Simulation summary

According to PBE, vacancy-ordered double perovskite Cs₂I₆Te has a cell volume per atom of 49.1 Å^3/atom.
At the r²SCAN level, BOs₃Re [P6₃mc] shows a cell volume per atom of 12.7 Å^3/atom.